Relaxed structures from a DFT study of S on C's site at the 30° Shockley partial in C (Fd-3m)

They can include metastable forms and reference structures, such as a clean host or a free molecule. Learned potentials proposed many of the starting structures, and made any amorphous part.

The defect in the dipole's cell (C575S, charge -2), relaxed in r2SCAN:
576
Lattice="13.4648 -12.3769 0.6472 12.7765 12.3769 -0.4994 0 0 10.0687" pbc="T T T"
C 7.863 4.352 -0.155
C 7.867 5.908 -0.164
C 10.814 3.85 -0.053
C 16.619 4.384 -0.082
C 16.611 5.914 -0.087
C 9.338 6.426 -0.092
C 18.056 6.431 -0.129
C 9.356 7.981 -0.062
C 9.402 1.78 -0.023
C 13.771 1.802 0.003
C 10.847 2.309 -0.018
C 15.178 3.862 -0.049
C 12.268 4.367 -0.042
C 12.259 5.908 -0.045
C 13.714 6.421 -0.044
C 13.726 7.961 -0.024
C 10.837 8.486 -0.017
C 15.175 8.47 -0.037
C 10.906 10.031 0.047
C 15.201 10.009 0.002
C 8.116 -0.294 0.134
C 9.507 0.235 0.075
C 12.357 10.543 0.058
C 8.142 -1.856 0.206
C 18.403 -4.402 0.318
C 6.737 -3.943 0.312
C 6.736 -2.457 0.304
C 5.282 -4.43 0.376
C 19.857 -4.084 0.439
C 3.856 -1.861 0.474
C 3.888 -0.283 0.566
C 2.508 0.249 0.632
C 2.63 1.813 0.747
C 21.648 -1.723 0.758
C 25.892 -0.263 0.78
C 24.474 0.268 0.821
C 4.13 2.315 0.808
C 21.596 -0.199 0.935
C 4.161 3.859 0.865
C 21.674 2.39 1
C 21.683 3.91 1.011
C 5.645 4.353 0.982
C 20.239 1.896 1.113
C 8.61 3.837 1.146
C 18.788 4.409 1.105
C 18.783 5.929 1.104
C 7.144 6.414 1.076
C 6.028 -0.438 1.205
C 7.184 1.743 1.157
C 15.944 1.813 1.234
C 8.64 2.292 1.19
C 17.373 2.344 1.188
C 13.002 3.854 1.224
C 17.35 3.879 1.163
C 10.073 4.362 1.186
C 14.449 4.371 1.212
C 10.068 5.909 1.182
C 14.439 5.908 1.208
C 11.533 6.422 1.212
C 15.887 6.423 1.186
C 11.551 7.966 1.238
C 15.893 7.954 1.2
C 14.57 -0.254 1.317
C 18.889 -0.179 1.29
C 11.654 0.251 1.327
C 16 0.27 1.283
C 11.591 1.794 1.264
C 13.033 2.313 1.253
C 13.013 8.478 1.251
C 13.057 10.022 1.299
C 14.506 10.536 1.293
C 11.754 -10.54 1.396
C 13.209 -10.028 1.394
C 13.241 -8.485 1.433
C 14.702 -7.976 1.447
C 11.787 -4.377 1.447
C 13.231 -3.86 1.432
C 13.194 -2.318 1.397
C 17.606 -2.301 1.418
C 10.285 -1.817 1.414
C 14.634 -1.799 1.38
C 10.225 -0.274 1.357
C 7.348 0.201 1.353
C 10.352 -7.959 1.473
C 10.354 -6.428 1.48
C 14.713 -6.431 1.462
C 11.8 -5.914 1.458
C 16.177 -5.923 1.488
C 16.173 -4.37 1.471
C 8.886 -3.884 1.495
C 17.644 -3.85 1.504
C 8.86 -2.347 1.463
C 19.043 -1.696 1.459
C 20.237 0.421 1.47
C 19.122 -6.466 1.623
C 7.456 -5.938 1.559
C 7.451 -4.419 1.556
C 6.011 -1.911 1.553
C 20.595 -4.406 1.691
C 4.56 -3.918 1.66
C 4.577 -2.394 1.677
C 22.108 -3.876 1.834
C 4.74 0.212 1.799
C 22.224 -2.324 1.943
C 1.791 -0.271 1.875
C 0.374 0.258 1.915
C 23.685 -1.827 1.989
C 23.769 -0.25 2.077
C 22.394 0.306 2.141
C 4.866 1.763 2.063
C 22.403 1.867 2.214
C 6.387 2.245 2.308
C 6.388 3.816 2.292
C 19.503 3.935 2.35
C 20.96 4.423 2.292
C 18.092 1.857 2.448
C 19.506 2.448 2.356
C 7.867 4.341 2.373
C 16.622 4.383 2.435
C 7.869 5.892 2.36
C 16.612 5.914 2.429
C 9.337 6.421 2.428
C 18.058 6.431 2.388
C 18.116 0.307 2.512
C 9.393 1.778 2.498
C 13.774 1.801 2.519
C 10.844 2.306 2.501
C 15.21 2.322 2.493
C 10.812 3.849 2.466
C 15.181 3.861 2.467
C 12.267 4.366 2.476
C 12.26 5.908 2.473
C 13.715 6.422 2.474
C 9.354 7.975 2.452
C 13.728 7.962 2.494
C 10.833 8.483 2.505
C 15.181 8.473 2.481
C 15.216 10.015 2.519
C 13.917 -10.551 2.64
C 12.455 -1.806 2.644
C 16.839 -1.788 2.647
C 12.4 -0.262 2.592
C 16.727 -0.238 2.561
C 9.467 0.237 2.606
C 13.832 0.257 2.567
C 10.899 10.03 2.573
C 12.354 10.543 2.586
C 11.056 -10.007 2.683
C 15.388 -10.036 2.661
C 11.075 -8.473 2.713
C 15.425 -8.493 2.707
C 12.523 -7.965 2.702
C 12.529 -6.426 2.713
C 13.982 -5.914 2.714
C 9.617 -4.389 2.74
C 13.97 -4.373 2.7
C 11.054 -3.867 2.705
C 15.425 -3.858 2.705
C 11.022 -2.327 2.672
C 15.387 -2.314 2.656
C 8.119 -1.837 2.728
C 8.025 -0.303 2.662
C 16.9 -7.99 2.755
C 8.184 -6.439 2.794
C 16.914 -6.437 2.769
C 9.628 -5.92 2.751
C 18.387 -5.928 2.837
C 18.388 -4.36 2.81
C 6.718 -3.901 2.834
C 6.703 -2.356 2.826
C 19.886 -2.268 2.828
C 5.28 -4.421 2.893
C 19.869 -3.839 2.882
C 3.892 -1.86 2.99
C 21.438 -1.777 3.141
C 3.994 -0.303 3.071
C 2.556 0.245 3.132
C 20.276 0.43 3.172
C 25.884 -0.262 3.313
C 21.597 -0.217 3.343
C 2.643 1.81 3.259
C 4.136 2.308 3.32
C 24.466 0.27 3.351
C 4.165 3.859 3.379
C 20.257 1.902 3.537
C 21.681 2.399 3.498
C 21.687 3.916 3.524
C 5.647 4.355 3.496
C 18.787 4.413 3.632
C 18.783 5.931 3.629
C 7.126 6.44 3.569
C 18.963 -0.201 3.734
C 7.161 1.734 3.685
C 8.633 2.283 3.712
C 17.37 2.349 3.71
C 8.605 3.83 3.666
C 13.002 3.854 3.74
C 17.348 3.883 3.685
C 10.071 4.359 3.705
C 14.448 4.372 3.728
C 10.065 5.909 3.7
C 14.439 5.908 3.724
C 11.531 6.421 3.73
C 15.885 6.423 3.703
C 15.891 7.952 3.718
C 14.567 -0.255 3.839
C 11.657 0.25 3.835
C 15.996 0.267 3.808
C 11.592 1.794 3.778
C 15.943 1.814 3.755
C 13.033 2.314 3.768
C 11.547 7.965 3.756
C 13.011 8.478 3.768
C 13.055 10.022 3.815
C 14.508 10.536 3.809
C 11.754 -10.539 3.919
C 13.209 -10.026 3.915
C 13.23 -3.861 3.948
C 13.192 -2.319 3.91
C 10.286 -1.818 3.924
C 14.633 -1.801 3.894
C 10.231 -0.273 3.864
C 7.271 0.199 3.939
C 13.241 -8.484 3.951
C 10.353 -7.957 3.99
C 14.702 -7.974 3.965
C 10.354 -6.427 3.998
C 14.713 -6.429 3.978
C 11.8 -5.914 3.976
C 16.177 -5.918 4.006
C 11.786 -4.377 3.963
C 16.168 -4.368 3.987
C 8.886 -3.885 4.006
C 17.635 -3.846 4.021
C 8.861 -2.348 3.974
C 17.603 -2.293 3.951
C 19.083 -1.742 3.969
C 19.12 -6.453 4.135
C 7.456 -5.937 4.069
C 7.451 -4.419 4.063
C 20.595 -4.364 4.206
C 4.556 -3.921 4.183
C 4.567 -2.401 4.213
C 5.986 -1.907 4.164
C 22.081 -3.868 4.343
C 22.115 -2.314 4.42
C 1.802 -0.272 4.383
C 4.661 0.218 4.383
C 0.383 0.258 4.422
C 23.617 -1.816 4.478
C 5.972 -0.435 4.529
C 23.699 -0.25 4.597
C 4.845 1.774 4.592
C 22.255 0.296 4.654
C 22.356 1.854 4.726
C 6.379 2.257 4.827
C 6.382 3.825 4.808
C 20.961 4.415 4.808
C 19.535 2.353 4.868
C 19.52 3.896 4.862
C 7.859 4.352 4.881
C 16.617 4.39 4.95
C 7.855 5.919 4.867
C 16.61 5.916 4.946
C 9.328 6.432 4.94
C 18.056 6.432 4.905
C 18.205 0.303 5.008
C 9.402 1.777 5.011
C 13.769 1.802 5.034
C 18.112 1.839 4.952
C 10.847 2.307 5.017
C 15.204 2.325 5.008
C 10.813 3.85 4.982
C 15.177 3.864 4.983
C 12.267 4.367 4.992
C 12.259 5.908 4.99
C 13.714 6.421 4.991
C 9.337 7.986 4.969
C 13.725 7.96 5.011
C 10.818 8.487 5.016
C 15.175 8.47 4.999
C 15.203 10.009 5.038
C 12.39 -0.262 5.108
C 16.755 -0.24 5.063
C 9.507 0.233 5.11
C 13.82 0.258 5.082
C 10.86 10.031 5.074
C 12.337 10.545 5.089
C 13.921 -10.551 5.154
C 11.037 -10.02 5.201
C 15.391 -10.037 5.176
C 11.065 -8.479 5.231
C 15.426 -8.494 5.223
C 12.519 -7.969 5.219
C 12.526 -6.429 5.23
C 13.98 -5.916 5.23
C 13.966 -4.374 5.215
C 11.051 -3.867 5.222
C 15.417 -3.857 5.22
C 11.017 -2.327 5.187
C 15.373 -2.311 5.166
C 8.142 -1.856 5.24
C 12.448 -1.807 5.158
C 16.822 -1.787 5.16
C 8.117 -0.296 5.169
C 16.9 -7.991 5.271
C 8.181 -6.437 5.311
C 16.91 -6.437 5.285
C 9.625 -5.92 5.269
C 9.613 -4.388 5.257
C 18.373 -4.358 5.328
C 6.737 -3.943 5.347
C 6.737 -2.457 5.339
C 18.381 -5.924 5.352
C 5.282 -4.43 5.41
C 19.848 -3.826 5.405
C 19.834 -2.246 5.357
C 3.858 -1.861 5.51
C 3.889 -0.283 5.601
C 21.37 -1.769 5.677
C 2.509 0.25 5.667
C 25.882 -0.264 5.815
C 2.631 1.815 5.782
C 4.131 2.316 5.842
C 21.503 -0.22 5.926
C 24.46 0.265 5.854
C 4.161 3.863 5.899
C 21.665 2.386 6.032
C 21.68 3.909 6.044
C 5.643 4.358 6.013
C 20.225 1.904 6.142
C 18.785 4.414 6.139
C 18.782 5.931 6.139
C 7.117 6.449 6.087
C 6.028 -0.439 6.239
C 7.183 1.742 6.191
C 8.639 2.291 6.223
C 17.364 2.358 6.212
C 8.608 3.837 6.177
C 17.345 3.887 6.191
C 10.071 4.364 6.219
C 14.448 4.372 6.245
C 10.063 5.914 6.215
C 14.439 5.909 6.242
C 11.528 6.424 6.244
C 15.886 6.424 6.22
C 15.893 7.954 6.234
C 14.56 -0.253 6.343
C 18.867 -0.19 6.307
C 15.987 0.275 6.31
C 11.59 1.794 6.297
C 15.937 1.819 6.261
C 13.032 2.314 6.286
C 13.001 3.855 6.257
C 11.541 7.969 6.27
C 13.007 8.479 6.281
C 13.048 10.023 6.327
C 14.502 10.536 6.323
C 11.749 -10.544 6.43
C 13.207 -10.029 6.429
C 13.184 -2.318 6.422
C 10.284 -1.818 6.448
C 14.615 -1.8 6.403
C 10.225 -0.275 6.391
C 7.348 0.2 6.387
C 11.653 0.25 6.361
C 13.239 -8.487 6.467
C 10.349 -7.961 6.508
C 14.701 -7.976 6.481
C 10.352 -6.429 6.514
C 14.709 -6.432 6.495
C 11.798 -5.916 6.492
C 16.171 -5.92 6.523
C 11.784 -4.378 6.479
C 16.156 -4.372 6.503
C 8.886 -3.885 6.529
C 13.226 -3.861 6.464
C 17.611 -3.847 6.536
C 8.86 -2.348 6.497
C 17.549 -2.293 6.452
C 18.999 -1.742 6.471
C 20.204 0.432 6.492
C 7.456 -5.937 6.594
C 7.451 -4.418 6.59
C 6.012 -1.911 6.588
C 19.114 -6.45 6.654
C 20.58 -4.353 6.735
C 4.561 -3.917 6.695
C 4.578 -2.394 6.711
C 4.741 0.212 6.833
C 22.068 -3.862 6.87
C 1.788 -0.272 6.907
C 0.37 0.258 6.947
C 22.094 -2.32 6.957
C 23.613 -1.821 6.992
C 23.735 -0.257 7.099
C 4.866 1.764 7.096
C 22.348 0.273 7.163
C 22.385 1.85 7.24
C 6.386 2.246 7.339
C 6.385 3.821 7.322
C 20.957 4.422 7.326
C 19.496 2.451 7.385
C 19.5 3.936 7.383
C 7.862 4.348 7.392
C 7.859 5.907 7.378
C 18.058 6.431 7.423
C 18.076 0.339 7.506
C 9.393 1.779 7.531
C 18.072 1.872 7.459
C 10.844 2.307 7.535
C 15.207 2.325 7.526
C 10.811 3.85 7.498
C 15.179 3.863 7.5
C 12.266 4.367 7.509
C 16.62 4.386 7.468
C 12.258 5.909 7.505
C 16.611 5.915 7.464
C 9.329 6.431 7.457
C 13.714 6.422 7.507
C 9.338 7.989 7.493
C 13.726 7.962 7.526
C 10.822 8.488 7.532
C 15.18 8.473 7.513
C 12.398 -0.261 7.625
C 16.692 -0.226 7.58
C 9.468 0.237 7.64
C 13.827 0.259 7.6
C 13.772 1.803 7.552
C 10.88 10.033 7.587
C 15.213 10.014 7.55
C 12.342 10.544 7.601
C 13.914 -10.552 7.673
C 11.046 -10.017 7.714
C 15.386 -10.037 7.694
C 11.068 -8.479 7.746
C 15.422 -8.495 7.741
C 12.519 -7.969 7.736
C 12.525 -6.43 7.747
C 13.977 -5.917 7.747
C 13.962 -4.376 7.733
C 11.054 -3.867 7.74
C 15.409 -3.859 7.738
C 11.021 -2.327 7.706
C 15.345 -2.311 7.675
C 12.452 -1.806 7.677
C 16.759 -1.786 7.661
C 8.025 -0.303 7.696
C 16.896 -7.991 7.789
C 8.183 -6.439 7.829
C 16.905 -6.439 7.803
C 9.627 -5.921 7.786
C 9.616 -4.39 7.775
C 18.36 -4.361 7.847
C 19.696 -2.245 7.785
C 8.12 -1.838 7.762
C 18.372 -5.927 7.87
C 5.28 -4.421 7.928
C 6.718 -3.901 7.869
C 19.81 -3.812 7.925
C 6.704 -2.356 7.86
C 3.891 -1.86 8.022
C 3.993 -0.303 8.104
C 2.555 0.245 8.165
C 20.242 0.415 8.183
C 21.407 -1.758 8.27
C 25.876 -0.263 8.338
C 2.641 1.809 8.293
C 21.562 -0.227 8.396
C 24.455 0.268 8.379
C 4.135 2.307 8.353
C 4.163 3.857 8.413
C 21.671 2.388 8.529
C 5.644 4.356 8.527
C 20.243 1.89 8.564
C 21.682 3.91 8.556
C 7.129 6.438 8.587
C 18.87 -0.165 8.695
C 7.161 1.736 8.718
C 8.632 2.287 8.742
C 17.365 2.351 8.74
C 8.605 3.837 8.695
C 17.346 3.882 8.719
C 10.07 4.362 8.736
C 18.786 4.411 8.667
C 10.064 5.911 8.732
C 18.782 5.93 8.664
C 15.885 6.422 8.738
C 18.826 -1.668 8.804
C 15.986 0.274 8.841
C 11.592 1.795 8.813
C 15.938 1.818 8.788
C 13.034 2.314 8.803
C 13.002 3.855 8.774
C 14.448 4.372 8.763
C 14.438 5.908 8.759
C 11.53 6.423 8.761
C 11.547 7.967 8.786
C 15.891 7.952 8.752
C 13.011 8.478 8.797
C 13.053 10.022 8.841
C 14.506 10.536 8.837
C 11.747 -10.542 8.949
C 13.205 -10.028 8.947
C 13.188 -2.318 8.948
C 17.501 -2.284 8.938
C 14.622 -1.798 8.93
C 10.232 -0.272 8.899
C 14.561 -0.253 8.874
C 11.657 0.251 8.871
C 13.238 -8.486 8.985
C 10.35 -7.961 9.023
C 14.699 -7.977 8.999
C 10.353 -6.429 9.032
C 14.709 -6.432 9.012
C 11.799 -5.915 9.01
C 16.17 -5.923 9.041
C 11.785 -4.377 8.999
C 16.161 -4.372 9.024
C 8.887 -3.885 9.041
C 13.229 -3.861 8.984
C 8.862 -2.348 9.009
C 10.287 -1.818 8.96
C 7.271 0.2 8.972
C 7.456 -5.939 9.103
C 7.451 -4.419 9.098
C 17.614 -3.84 9.053
C 19.114 -6.455 9.166
C 4.556 -3.921 9.217
C 4.566 -2.402 9.247
C 5.986 -1.907 9.198
C 20.588 -4.385 9.271
C 22.09 -3.858 9.401
C 1.801 -0.273 9.413
C 4.66 0.218 9.416
C 22.218 -2.299 9.497
C 23.667 -1.816 9.513
C 0.381 0.257 9.452
C 5.971 -0.435 9.562
C 23.711 -0.247 9.629
C 4.845 1.773 9.626
C 22.266 0.306 9.697
C 22.358 1.856 9.759
C 6.384 3.825 9.842
C 20.961 4.412 9.842
C 6.38 2.258 9.861
C 19.535 2.34 9.903
C 19.521 3.889 9.897
C 18.189 0.309 10.032
C 18.109 1.835 9.987
C 15.206 2.324 10.046
S 20.004 -1.92 10.099
C 12.393 -0.262 10.145
C 16.749 -0.236 10.099
C 13.824 0.258 10.121
C 13.918 -10.553 10.186
C 11.037 -10.018 10.233
C 15.388 -10.041 10.209
C 11.019 -2.326 10.225
C 15.374 -2.31 10.212
C 12.451 -1.806 10.197
C 16.813 -1.782 10.193
C 11.066 -8.479 10.264
C 15.423 -8.5 10.256
C 12.519 -7.969 10.253
C 16.892 -8 10.305
C 16.902 -6.455 10.318
C 8.181 -6.44 10.346
C 12.527 -6.429 10.265
C 9.626 -5.921 10.303
C 13.981 -5.916 10.266
C 9.614 -4.388 10.292
C 13.969 -4.373 10.253
C 11.053 -3.867 10.258
C 15.422 -3.857 10.26
C 18.365 -5.944 10.384
